Calculated properties

We ran GGA-PBEsol on rhombohedral ordered CeCd0.5Hg0.5O3 in No. 155 and found that its electron effective mass is 2.33 m₀.